compound, system, theory, remark, stable charge across the gap of β-Ga2O3 [e]
V_O–F pair near the amorphous Al2O3/β-Ga2O3(-201) heterointerface, 3.3 Å inside β-phase Ga2O3 from interface #1, HISS, one site in one model; shallow levels aren't counted, 1